Calculated properties

With rev-vdW-DF2, we obtain for a sheet of AgSbGa2S5 [P3m1] (2 layers) a mean nearest-neighbor separation of 2.407 Å, an out-of-plane distance between the outermost atoms of 28.54 Å and a mean layer spacing of 15.81 Å.